Computed values

one added water molecule (whole or as two hydroxyls) in amorphous In-Zn oxide (In:Zn = 1:2), at a site beside a void where it rests at charge 0 as two hydroxyls, with O bonded to Zn at 1.99 Å, Zn at 2.14 Å, In at 2.27 Å, and O bonded to Zn at 2.09 Å, In at 2.17 Å, Fermi level at the conduction band minimum, against water vapour by HISS (remark: a learned potential made the glass; not checked against measurements, and a related check on crystals missed; without dispersion; one site in one model) → energy of formation for charge state 0 -1.79 eV
RhCl(PF3) adsorbed on Rh(111) with a precoverage of 4.0 CO nm⁻², 1.01 nm² cell by r2SCAN+rVV10//rev-vdW-DF2 (remark: the same calculation in rev-vdW-DF2 missed its lab check on clean surfaces; the slab's lower magnetic state isn't used) → formation energy E_f with respect to solid rhodium and gaseous HCl, HF, PH3 and H2 -3.70 eV, ΔE_ads relative to the clean surface (positive = weaker adsorption) 0.16 eV
Ni(CH2CHCH2)Cp adsorbed on Ni-terminated δ-Ni2Si(100) (axes b < a < c) by RPBE//rev-vdW-DF2 (remark: the same calculation in rev-vdW-DF2 missed its lab check) → formation energy (against Ni(CH2CHCH2)Cp(g)) -1.29 eV, formation energy referenced to solid Ni and gas-phase CH4 and H2 9.34 eV
F interstitial in amorphous In-Ga-Zn-O (In:Ga:Zn = 3:1:1), at a site where it rests at charge -1 as a fluoride ion, with F bonded to In at 2.20 Å, In at 2.26 Å, Fermi level at the conduction band minimum, against ½F2 by HSE06 (relaxed in HSE06) (remark: a learned potential made the glass; not checked against measurements; one site in one model) → energy of formation for charge state -1 -3.40 eV